free pair of neutral cesium and platinum atoms, lowest electronic state obtained, classical binary collision, repulsive part of the potential only, energy in the centre-of-mass frame / scalar-relativistic CCSD(T) (remark: not checked against measurements) / σ<sub>MT</sub>(E = 100 eV): 5.75 Å² / σ<sub>MT</sub>(E = 300 eV): 3.88 Å²
an isolated pair of neutral Fe and Ni atoms, lowest electronic state found, classical scattering by the repulsive part of the potential, by centre-of-mass energy / scalar-relativistic r2SCAN (remark: not checked against measurements) / σ<sub>MT</sub>(E = 100 eV): 3.08 Å² / σ<sub>MT</sub>(E = 300 eV): 1.92 Å² / σ<sub>MT</sub>(E = 1000 eV): 1.05 Å² / σ<sub>MT</sub>(E = 3000 eV): 0.558 Å²
free pair of neutral nitrogen and krypton atoms, lowest electronic state obtained, classical binary collision, repulsive part of the potential only, energy in the centre-of-mass frame / scalar-relativistic r2SCAN (remark: not checked against measurements) / σ<sub>MT</sub>(E = 100 eV): 2.60 Å² / σ<sub>MT</sub>(E = 300 eV): 1.51 Å² / σ<sub>MT</sub>(E = 1000 eV): 0.688 Å² / σ<sub>MT</sub>(E = 3000 eV): 0.300 Å²
free pair of neutral selenium and silver atoms, lowest electronic state obtained, classical binary collision, repulsive part of the potential only, energy in the centre-of-mass frame / scalar-relativistic LDA (remark: not checked against measurements) / σ<sub>MT</sub>(E = 100 eV): 4.45 Å² / σ<sub>MT</sub>(E = 300 eV): 2.92 Å² / σ<sub>MT</sub>(E = 1000 eV): 1.63 Å² / σ<sub>MT</sub>(E = 3000 eV): 0.855 Å²
free pair of neutral indium and lanthanum atoms, lowest electronic state obtained, classical binary collision, repulsive part of the potential only, energy in the centre-of-mass frame / scalar-relativistic MP2 (remark: not checked against measurements) / σ<sub>MT</sub>(E = 100 eV): 5.88 Å² / σ<sub>MT</sub>(E = 300 eV): 3.68 Å² / σ<sub>MT</sub>(E = 1000 eV): 2.09 Å² / σ<sub>MT</sub>(E = 3000 eV): 1.12 Å²
free pair of neutral silicon and molybdenum atoms, lowest electronic state obtained, classical binary collision, repulsive part of the potential only, energy in the centre-of-mass frame / scalar-relativistic r2SCAN (remark: not checked against measurements) / σ<sub>MT</sub>(E = 100 eV): 3.76 Å² / σ<sub>MT</sub>(E = 300 eV): 2.26 Å² / σ<sub>MT</sub>(E = 1000 eV): 1.10 Å² / σ<sub>MT</sub>(E = 3000 eV): 0.525 Å²
free pair of neutral germanium and zirconium atoms, lowest electronic state obtained, classical binary collision, repulsive part of the potential only, energy in the centre-of-mass frame / scalar-relativistic Hartree-Fock (remark: not checked against measurements) / σ<sub>MT</sub>(E = 100 eV): 4.49 Å² / σ<sub>MT</sub>(E = 300 eV): 2.72 Å² / σ<sub>MT</sub>(E = 1000 eV): 1.45 Å² / σ<sub>MT</sub>(E = 3000 eV): 0.776 Å²
an isolated pair of neutral Ru and Lu atoms, lowest electronic state found, classical scattering by the repulsive part of the potential, by centre-of-mass energy / scalar-relativistic r2SCAN (remark: not checked against measurements) / σ<sub>MT</sub>(E = 100 eV): 4.57 Å² / σ<sub>MT</sub>(E = 300 eV): 3.12 Å² / σ<sub>MT</sub>(E = 1000 eV): 1.87 Å² / σ<sub>MT</sub>(E = 3000 eV): 1.06 Å²
free pair of neutral tungsten and gold atoms, lowest electronic state obtained, classical binary collision, repulsive part of the potential only, energy in the centre-of-mass frame / scalar-relativistic Hartree-Fock (remark: not checked against measurements) / σ<sub>MT</sub>(E = 100 eV): 5.57 Å² / σ<sub>MT</sub>(E = 300 eV): 3.69 Å² / σ<sub>MT</sub>(E = 1000 eV): 2.22 Å² / σ<sub>MT</sub>(E = 3000 eV): 1.31 Å²
free pair of neutral oxygen and cobalt atoms, lowest electronic state obtained, classical binary collision, repulsive part of the potential only, energy in the centre-of-mass frame / scalar-relativistic CCSD(T) (remark: not checked against measurements) / σ<sub>MT</sub>(E = 100 eV): 1.98 Å² / σ<sub>MT</sub>(E = 300 eV): 1.16 Å² / σ<sub>MT</sub>(E = 1000 eV): 0.588 Å² / σ<sub>MT</sub>(E = 3000 eV): 0.258 Å²
free pair of neutral hydrogen and yttrium atoms, lowest electronic state obtained, classical binary collision, repulsive part of the potential only, energy in the centre-of-mass frame / scalar-relativistic ωB97M-V (remark: not checked against measurements) / σ<sub>MT</sub>(E = 100 eV): 1.11 Å² / σ<sub>MT</sub>(E = 300 eV): 0.492 Å² / σ<sub>MT</sub>(E = 1000 eV): 0.161 Å² / σ<sub>MT</sub>(E = 3000 eV): 0.0506 Å²
an isolated pair of neutral F and Ca atoms, lowest electronic state found, classical scattering by the repulsive part of the potential, by centre-of-mass energy / scalar-relativistic r2SCAN (remark: not checked against measurements) / σ<sub>MT</sub>(E = 100 eV): 2.21 Å² / σ<sub>MT</sub>(E = 300 eV): 1.28 Å² / σ<sub>MT</sub>(E = 1000 eV): 0.606 Å² / σ<sub>MT</sub>(E = 3000 eV): 0.243 Å²
free pair of neutral mercury and thallium atoms, lowest electronic state obtained, classical binary collision, repulsive part of the potential only, energy in the centre-of-mass frame / scalar-relativistic PBE0 (remark: not checked against measurements) / σ<sub>MT</sub>(E = 100 eV): 6.31 Å² / σ<sub>MT</sub>(E = 300 eV): 4.18 Å² / σ<sub>MT</sub>(E = 1000 eV): 2.45 Å² / σ<sub>MT</sub>(E = 3000 eV): 1.41 Å²
free pair of neutral sulfur and cesium atoms, lowest electronic state obtained, classical binary collision, repulsive part of the potential only, energy in the centre-of-mass frame / scalar-relativistic ωB97M-V (remark: not checked against measurements) / σ<sub>MT</sub>(E = 100 eV): 4.81 Å² / σ<sub>MT</sub>(E = 300 eV): 2.83 Å² / σ<sub>MT</sub>(E = 1000 eV): 1.38 Å² / σ<sub>MT</sub>(E = 3000 eV): 0.657 Å²
an isolated pair of neutral Li and Sr atoms, lowest electronic state found, classical scattering by the repulsive part of the potential, by centre-of-mass energy / scalar-relativistic CCSD(T) (remark: not checked against measurements; less sure, as one determinant describes the pair poorly) / σ<sub>MT</sub>(E = 100 eV): 2.16 Å² / σ<sub>MT</sub>(E = 300 eV): 1.04 Å² / σ<sub>MT</sub>(E = 1000 eV): 0.421 Å² / σ<sub>MT</sub>(E = 3000 eV): 0.152 Å²
free pair of neutral sulfur and potassium atoms, lowest electronic state obtained, classical binary collision, repulsive part of the potential only, energy in the centre-of-mass frame / scalar-relativistic MP2 (remark: not checked against measurements) / σ<sub>MT</sub>(E = 100 eV): 3.41 Å² / σ<sub>MT</sub>(E = 300 eV): 1.97 Å² / σ<sub>MT</sub>(E = 1000 eV): 0.850 Å² / σ<sub>MT</sub>(E = 3000 eV): 0.367 Å²
free pair of neutral molybdenum and iridium atoms, lowest electronic state obtained, classical binary collision, repulsive part of the potential only, energy in the centre-of-mass frame / scalar-relativistic CCSD(T) (remark: not checked against measurements) / σ<sub>MT</sub>(E = 100 eV): 4.81 Å² / σ<sub>MT</sub>(E = 300 eV): 3.29 Å² / σ<sub>MT</sub>(E = 1000 eV): 1.97 Å² / σ<sub>MT</sub>(E = 3000 eV): 1.11 Å²
free pair of neutral molybdenum and tungsten atoms, lowest electronic state obtained, classical binary collision, repulsive part of the potential only, energy in the centre-of-mass frame / scalar-relativistic ωB97M-V (remark: not checked against measurements) / σ<sub>MT</sub>(E = 100 eV): 4.62 Å² / σ<sub>MT</sub>(E = 300 eV): 3.18 Å² / σ<sub>MT</sub>(E = 1000 eV): 1.90 Å² / σ<sub>MT</sub>(E = 3000 eV): 1.07 Å²
free pair of neutral potassium and krypton atoms, lowest electronic state obtained, classical binary collision, repulsive part of the potential only, energy in the centre-of-mass frame / scalar-relativistic ωB97M-V (remark: not checked against measurements) / σ<sub>MT</sub>(E = 100 eV): 4.56 Å² / σ<sub>MT</sub>(E = 300 eV): 2.54 Å² / σ<sub>MT</sub>(E = 1000 eV): 1.20 Å² / σ<sub>MT</sub>(E = 3000 eV): 0.576 Å²
free pair of neutral rhodium and tellurium atoms, lowest electronic state obtained, classical binary collision, repulsive part of the potential only, energy in the centre-of-mass frame / scalar-relativistic r2SCAN (remark: not checked against measurements) / σ<sub>MT</sub>(E = 100 eV): 5.32 Å² / σ<sub>MT</sub>(E = 300 eV): 3.50 Å² / σ<sub>MT</sub>(E = 1000 eV): 1.96 Å² / σ<sub>MT</sub>(E = 3000 eV): 1.07 Å²
free pair of neutral phosphorus and bromine atoms, lowest electronic state obtained, classical binary collision, repulsive part of the potential only, energy in the centre-of-mass frame / scalar-relativistic ωB97M-V (remark: not checked against measurements) / σ<sub>MT</sub>(E = 100 eV): 3.76 Å² / σ<sub>MT</sub>(E = 300 eV): 2.14 Å² / σ<sub>MT</sub>(E = 1000 eV): 1.05 Å² / σ<sub>MT</sub>(E = 3000 eV): 0.491 Å²
an isolated pair of neutral Sn and Re atoms, lowest electronic state found, classical scattering by the repulsive part of the potential, by centre-of-mass energy / scalar-relativistic PBE0 (remark: not checked against measurements) / σ<sub>MT</sub>(E = 100 eV): 5.61 Å² / σ<sub>MT</sub>(E = 300 eV): 3.62 Å² / σ<sub>MT</sub>(E = 1000 eV): 2.08 Å² / σ<sub>MT</sub>(E = 3000 eV): 1.18 Å²
free pair of neutral fluorine and cesium atoms, lowest electronic state obtained, classical binary collision, repulsive part of the potential only, energy in the centre-of-mass frame / scalar-relativistic Hartree-Fock (remark: not checked against measurements) / σ<sub>MT</sub>(E = 100 eV): 3.33 Å² / σ<sub>MT</sub>(E = 300 eV): 2.06 Å² / σ<sub>MT</sub>(E = 1000 eV): 1.01 Å² / σ<sub>MT</sub>(E = 3000 eV): 0.465 Å²
free pair of neutral gallium and tantalum atoms, lowest electronic state obtained, classical binary collision, repulsive part of the potential only, energy in the centre-of-mass frame / scalar-relativistic LDA (remark: not checked against measurements) / σ<sub>MT</sub>(E = 100 eV): 4.43 Å² / σ<sub>MT</sub>(E = 300 eV): 2.84 Å² / σ<sub>MT</sub>(E = 1000 eV): 1.62 Å² / σ<sub>MT</sub>(E = 3000 eV): 0.916 Å²
free pair of neutral krypton and rhenium atoms, lowest electronic state obtained, classical binary collision, repulsive part of the potential only, energy in the centre-of-mass frame / scalar-relativistic PBE0 (remark: not checked against measurements) / σ<sub>MT</sub>(E = 100 eV): 5.05 Å² / σ<sub>MT</sub>(E = 300 eV): 3.23 Å² / σ<sub>MT</sub>(E = 1000 eV): 1.81 Å² / σ<sub>MT</sub>(E = 3000 eV): 1.00 Å²
free pair of neutral nitrogen and rubidium atoms, lowest electronic state obtained, classical binary collision, repulsive part of the potential only, energy in the centre-of-mass frame / scalar-relativistic LDA (remark: not checked against measurements) / σ<sub>MT</sub>(E = 100 eV): 2.55 Å² / σ<sub>MT</sub>(E = 300 eV): 1.51 Å² / σ<sub>MT</sub>(E = 1000 eV): 0.699 Å² / σ<sub>MT</sub>(E = 3000 eV): 0.306 Å²
free pair of neutral sodium and silver atoms, lowest electronic state obtained, classical binary collision, repulsive part of the potential only, energy in the centre-of-mass frame / scalar-relativistic CCSD(T) (remark: not checked against measurements) / σ<sub>MT</sub>(E = 100 eV): 3.53 Å² / σ<sub>MT</sub>(E = 300 eV): 2.07 Å² / σ<sub>MT</sub>(E = 1000 eV): 1.02 Å² / σ<sub>MT</sub>(E = 3000 eV): 0.482 Å²
free pair of neutral chlorine and cadmium atoms, lowest electronic state obtained, classical binary collision, repulsive part of the potential only, energy in the centre-of-mass frame / scalar-relativistic LDA (remark: not checked against measurements) / σ<sub>MT</sub>(E = 100 eV): 3.97 Å² / σ<sub>MT</sub>(E = 300 eV): 2.42 Å² / σ<sub>MT</sub>(E = 1000 eV): 1.30 Å²
free pair of neutral chlorine and tin atoms, lowest electronic state obtained, classical binary collision, repulsive part of the potential only, energy in the centre-of-mass frame / scalar-relativistic r2SCAN (remark: not checked against measurements) / σ<sub>MT</sub>(E = 100 eV): 4.33 Å² / σ<sub>MT</sub>(E = 300 eV): 2.57 Å² / σ<sub>MT</sub>(E = 1000 eV): 1.35 Å² / σ<sub>MT</sub>(E = 3000 eV): 0.653 Å²
free pair of neutral krypton and lead atoms, lowest electronic state obtained, classical binary collision, repulsive part of the potential only, energy in the centre-of-mass frame / scalar-relativistic r2SCAN (remark: not checked against measurements) / σ<sub>MT</sub>(E = 100 eV): 5.63 Å² / σ<sub>MT</sub>(E = 300 eV): 3.53 Å² / σ<sub>MT</sub>(E = 1000 eV): 1.99 Å² / σ<sub>MT</sub>(E = 3000 eV): 1.08 Å²
free pair of neutral boron and aluminum atoms, lowest electronic state obtained, classical binary collision, repulsive part of the potential only, energy in the centre-of-mass frame / scalar-relativistic MP2 (remark: not checked against measurements) / σ<sub>MT</sub>(E = 100 eV): 1.69 Å² / σ<sub>MT</sub>(E = 300 eV): 0.809 Å² / σ<sub>MT</sub>(E = 1000 eV): 0.318 Å² / σ<sub>MT</sub>(E = 3000 eV): 0.105 Å²
free pair of neutral barium and lanthanum atoms, lowest electronic state obtained, classical binary collision, repulsive part of the potential only, energy in the centre-of-mass frame / scalar-relativistic MP2 (remark: not checked against measurements) / σ<sub>MT</sub>(E = 100 eV): 6.85 Å² / σ<sub>MT</sub>(E = 300 eV): 4.16 Å²